Calculations on the etch step (*O)2SiF2 + HF(g) → (*O)SiF3 + *OH (HF breaking the Si-O back bond) on α-quartz SiO2(0001) with 9.7 F per nm² (1.44 nm² cell) with r²SCAN+rVV10 (remark: not checked against measurements) yield an adsorption energy of the pre-reaction complex (negative if exothermic) of -0.32 eV, a reaction energy ΔE_r (product relative to isolated reactants) of -0.11 eV and an energy of reaction from isolated reactants to product at the most favorable site sampled of -0.44 eV.

With HSE06-D3(BJ)//r²SCAN+rVV10, we obtain for the reaction BH3(g) → BH2* + H* (dissociative adsorption) at the two atoms of one dimer (bare Si and bare Si) on clean strained-Si (001) surface (2×1, −1.5% in-plane strain) (2.29 nm² surface cell) (remark: not checked against measurements) a precursor-state adsorption energy before reaction (negative = bound) of -2.10 eV and a ΔE_rxn from the separated reactants to the product of -2.05 eV.